Computed values

| crystal | functional | remark | result |
|---|---|---|---|
| CrSb(10-11) [P6_3/mmc]/RbMnF3(100) [Pm-3m] contact | r²SCAN+rVV10 with HSE06 band edges | this method failed a lab check: a barrier's change between two metals on one substrate | Schottky barrier Φn 2.99 eV; Schottky barrier Φp 2.50 eV |
| a-ErYO3/GaN gate stack | r²SCAN with hybrid band edges | a learned potential made the glass; this method failed a lab check: barrier for electrons; 4f levels left out | electron tunneling barrier 1.247 eV |